[PBEsol] MgHg2 (space group I4/mmm), r2SCAN structure: ballistic conductance per area (across the (001) plane) = 0.489 ×10¹⁵ S/m², ballistic conductance per area (across the (100) plane) = 0.601 ×10¹⁵ S/m², ballistic conductance per area (across the (110) plane) = 0.616 ×10¹⁵ S/m², ballistic conductance per area (across the (101) plane) = 0.595 ×10¹⁵ S/m², ballistic conductance per area (across the (111) plane) = 0.615 ×10¹⁵ S/m²
[r2SCAN+rVV10] amorphous Al2O3 with 7.2 OH per nm², reaction Mo(CO)6 → Mo(CO)5* + CO at a full inhibitor layer of HCOOH (bound by HCOOH + OH* → CHO2* + H2O; 4.5 per nm²), 1.11 nm² cell (remark: not checked against measurements; from a constrained structure, not a true saddle; one patch of a glass that a learned potential made; the slab has a lower form): transition-state energy (relative to the separated reactants) = 1.79 eV, activation barrier (from the adsorbed state) = 2.38 eV
[r2SCAN] TiN (space group Fm-3m, cubic), vacancy-assisted Si migration, Ti sublattice, paired with V_Ti, rich limits at the elemental references or the onset of spontaneous vacancy formation, other compounds not considered (remark: this method missed its lab check; diffusion in real samples may be far faster): activation energy of diffusion with equilibrium vacancies (Ti-rich) = 5.54 eV, activation energy of diffusion with equilibrium vacancies (N-rich) = 3.32 eV
[r2SCAN+rVV10] HF/SiO2(0001) (α-quartz, 0.7 molecules nm⁻² adsorbed on the clean siloxane-bridged surface), cell area 1.44 nm² (remark: a rebuilt layer, which a real surface needn't reach): highest occupied level of the slab's upper half (relative to vacuum) = -8.59 eV, lowest unoccupied level of the slab's upper half (relative to vacuum) = -2.25 eV
[r2SCAN+rVV10] clean W(110) surface, dichlorobis(cyclopentadienyl)hafnium adsorbed, supercell area of 1.13 nm² (remark: the adsorbed molecule has a nearly broken bond): molecular adsorption energy (negative if bound) = -2.34 eV
[r2SCAN-D4//ωB97X-D3(BJ)] ionizing collision of an electron with a free Ta(CF3)F4 molecule producing Ta(CF3)F3 + F⁺ + 2e (remark: not checked against measurements): thermochemical threshold energy at 0 K = 23.64 eV
[ωB97M-V//r2SCAN+rVV10] amorphous TiO2 surface with an OH density of 4.1 nm⁻², reaction O-H* + Ru(tmm)(CO)3 → O-Ru(CO)3(tmm·H)* (Ru(tmm)(CO)3 = tricarbonyl(trimethylenemethane)ruthenium) at a full inhibitor layer of acetic acid (bound by AcOH + OH* → C2H3O2* + H2O; 4.1 per nm²), less one molecule per cell,, supercell area of 1.46 nm² (remark: not checked against measurements; one patch of a glass that a learned potential made): transition-state energy (relative to the separated reactants) = 0.46 eV, activation barrier (from the adsorbed state) = 1.28 eV, reaction energy (from the separated reactants to the adsorbed products) = -1.15 eV
[r2SCAN] amorphous In-Zn oxide (In:Zn = 1:5), O atom (bonded to 3 In and 1 Zn; 2.73 Å from the defect) at an O vacancy (charge 0; the missing O was bonded to 3 In and 2 Zn; nearest metals In at 1.5 Å, Zn at 2.2 Å, Zn at 2.3 Å, In at 2.6 Å and In at 2.6 Å) (remark: such values missed their lab check; a learned potential made the glass): quadrupole coupling C_Q of ¹⁷O = 3.84 MHz, field-gradient asymmetry η = 0.46